formula; symmetry; case; method; remark; surface energy γ [J m⁻²]
Pd1 Zn3(111); Pm3̄m; 8.8 Å thick film; DFT-LDA; doubtful: it includes the strain energy of another functional's geometry; 1.29